Simulation summary

Ga-Zn-O in the amorphous phase (Ga:Zn at. ratio 5:1), O atom (bonded to 2 Ga and 1 Zn; 2.95 Å from the defect) at interstitial H (charge -1; as H on metal; nearest metals Ga at 1.6 Å, Zn at 2.0 Å, Ga at 3.1 Å, Zn at 3.1 Å and Zn at 3.2 Å) by HSE06 on r2SCAN geometries (remark: such values missed their lab check; a learned potential made the glass; usually not the lowest form at this charge; includes a lasting rearrangement of the glass) -> quadrupole coupling C_Q of ¹⁷O 4.61 MHz
In-Ga-O in the amorphous phase (In:Ga at. ratio 1:5), O atom (bonded to 1 In and 2 Ga at 1.80 to 2.23 Å), non-defective cell, melt-quench realization 4 by HSE06 on r2SCAN geometries (remark: such values missed their lab check; a learned potential made the glass) -> quadrupole coupling C_Q of ¹⁷O 5.29 MHz
amorphous InGaZnO_x (In/Ga/Zn molar ratio 1/4/1), O atom (bonded to 1 In, 1 Ga and 1 Zn; 3.25 Å from the defect) at an O vacancy (charge 0; the missing O was bonded to 1 In, 1 Ga and 2 Zn; nearest metals Zn at 1.7 Å, In at 1.7 Å, Zn at 1.8 Å, Ga at 2.4 Å and Ga at 3.6 Å) by HSE06 on r2SCAN geometries (remark: such values missed their lab check; a learned potential made the glass) -> quadrupole coupling C_Q of ¹⁷O 4.73 MHz
Ga-Zn-O in the amorphous phase (Ga:Zn at. ratio 2:1), O atom (neighbours Ga at 1.83 Å (which has 4 O), Ga at 1.87 Å (4 O), Zn at 1.94 Å (3 O); 2.61 Å from the defect) at interstitial H (charge -1; as H on metal; nearest metals Zn at 1.6 Å, Zn at 1.7 Å, Zn at 2.8 Å, Ga at 3.0 Å and Zn at 3.1 Å) by HSE06 on r2SCAN geometries (remark: such values missed their lab check; a learned potential made the glass; usually not the lowest form at this charge) -> quadrupole coupling C_Q of ¹⁷O 5.37 MHz, field-gradient asymmetry η 0.21
amorphous In-Ga-Zn oxide (In:Ga:Zn = 2:3:1), O atom (bonded to 1 In and 2 Ga; 3.39 Å from the defect) at an O vacancy with one H 2.9 Å away (charge -1; as H on metal; the missing O was bonded to 1 In and 2 Ga; the metals nearest to the vacant site are Ga at 1.4 Å, Ga at 1.6 Å, In at 2.2 Å, Ga at 2.8 Å and Ga at 3.5 Å) by r²SCAN (remark: such values missed their lab check; a learned potential made the glass; metals trap two of the electrons, and in HSE06 such forms are almost never as stable as charge +1) -> quadrupole coupling C_Q of ¹⁷O 5.09 MHz, field-gradient asymmetry η 0.39
amorphous InGaZnO_x (In/Ga/Zn molar ratio 3/1/1), O atom (bonded to 3 In and 1 Ga; 3.02 Å from the defect) at an O vacancy holding one H (charge -1; as H on metal; the missing O was bonded to 4 In; nearest metals In at 2.2 Å, In at 2.3 Å, In at 2.5 Å, In at 2.6 Å and Ga at 3.5 Å) by HSE06 on r2SCAN geometries (remark: such values missed their lab check; a learned potential made the glass; it may ionize in a larger cell; metals trap two of the electrons, and in HSE06 such forms are almost never as stable as charge +1; the sign means little, as η is near 1) -> quadrupole coupling C_Q of ¹⁷O -0.89 MHz
In-Ga-O in the amorphous phase (In:Ga at. ratio 2:1), O atom (bonded to 2 In and 1 Ga; 2.57 Å from the defect) at an O vacancy holding one H (charge +1; as H on metal; the missing O was bonded to 4 In; nearest metals In at 2.1 Å, In at 2.1 Å, In at 2.4 Å, In at 2.5 Å and Ga at 3.4 Å) by r²SCAN (remark: such values missed their lab check; a learned potential made the glass) -> quadrupole coupling C_Q of ¹⁷O 4.04 MHz, field-gradient asymmetry η 0.49
amorphous InGaZnO4 (cooled at 3 K/ps), O atom (bonded to 2 In, 1 Ga and 1 Zn; 2.74 Å from the defect) at an O vacancy holding one H (charge -1; as H on metal; the missing O was bonded to 1 In, 1 Ga and 1 Zn; nearest metals Ga at 1.6 Å, In at 1.9 Å, Zn at 1.9 Å, Ga at 3.2 Å and In at 3.5 Å) by LAK on r2SCAN geometries (remark: such values missed their lab check; a learned potential made the glass; metals trap two of the electrons, and in HSE06 such forms are almost never as stable as charge +1; includes a lasting rearrangement of the glass) -> quadrupole coupling C_Q of ¹⁷O 2.17 MHz
amorphous In-Ga-Zn oxide (In:Ga:Zn = 3:2:1), O atom (bonded to 2 In and 1 Ga; 2.76 Å from the defect) at an O vacancy (charge +2; the missing O was bonded to 4 In; nearest metals In at 2.4 Å, In at 2.4 Å, In at 2.6 Å, In at 2.7 Å and Ga at 3.3 Å) by LAK on r2SCAN geometries (remark: such values missed their lab check; a learned potential made the glass; includes a lasting rearrangement of the glass) -> quadrupole coupling C_Q of ¹⁷O 4.67 MHz
amorphous-phase Ga2O3, O atom (bonded to 3 Ga at 1.88 to 1.94 Å) (the lower in coupling of 2 such), non-defective cell, melt-quench realization 7 by HSE06 on r2SCAN geometries (remark: such values missed their lab check; a learned potential made the glass) -> quadrupole coupling C_Q of ¹⁷O 6.16 MHz
Ga-Zn-O in the amorphous phase (Ga:Zn at. ratio 1:1), O atom (bonded to 2 Ga and 1 Zn at 1.83 to 1.93 Å), non-defective cell, melt-quench realization 6 by HSE06 on r2SCAN geometries (remark: such values missed their lab check; a learned potential made the glass) -> quadrupole coupling C_Q of ¹⁷O 4.40 MHz
In-Ga-O in the amorphous phase (In:Ga at. ratio 1:2), O atom (neighbours Ga at 1.86 Å (which has 4 O), Ga at 1.89 Å (5 O), In at 2.13 Å (4 O); 3.47 Å from the defect) at interstitial H (charge -1; as H on metal; nearest metals Ga at 1.6 Å, In at 1.9 Å, Ga at 2.9 Å, Ga at 3.3 Å and In at 3.6 Å) by r²SCAN (remark: such values missed their lab check; a learned potential made the glass; usually not the lowest form at this charge) -> quadrupole coupling C_Q of ¹⁷O 6.35 MHz, field-gradient asymmetry η 0.14
Ga-Zn-O in the amorphous phase (Ga:Zn at. ratio 1:5), O atom (bonded to 4 Zn; 3.15 Å from the defect) at an O vacancy holding one H (charge -1; as H on metal; the missing O was bonded to 4 Zn; nearest metals Zn at 1.6 Å, Zn at 1.8 Å, Zn at 2.1 Å, Zn at 2.3 Å and Zn at 3.1 Å) by HSE06 on r2SCAN geometries (remark: such values missed their lab check; a learned potential made the glass; it may ionize in a larger cell; metals trap two of the electrons, and in HSE06 such forms are almost never as stable as charge +1) -> quadrupole coupling C_Q of ¹⁷O -2.66 MHz
amorphous InGaZnO_x (In/Ga/Zn molar ratio 1/3/6), O atom (bonded to 2 Ga and 1 Zn; 3.78 Å from the defect) at interstitial H (charge +1; as a hydroxyl; nearest metals Ga at 2.4 Å, Ga at 2.5 Å, Zn at 2.8 Å, In at 3.4 Å and Zn at 3.5 Å) by HSE06 on r2SCAN geometries (remark: such values missed their lab check; a learned potential made the glass) -> quadrupole coupling C_Q of ¹⁷O 5.58 MHz
amorphous InGaZnO_x (In/Ga/Zn molar ratio 1/1/2), O atom (bonded to 2 In and 1 Zn; to 2 In and 2 Zn without the defect; 2.91 Å from the defect) at an O vacancy holding one H (charge -1; as H on metal; the missing O was bonded to 1 In, 1 Ga and 2 Zn; nearest metals In at 1.6 Å, Ga at 1.6 Å, Zn at 2.5 Å, Ga at 2.9 Å and Zn at 2.9 Å) by r²SCAN (remark: such values missed their lab check; a learned potential made the glass; metals trap two of the electrons, and in HSE06 such forms are almost never as stable as charge +1) -> quadrupole coupling C_Q of ¹⁷O -4.80 MHz, field-gradient asymmetry η 0.72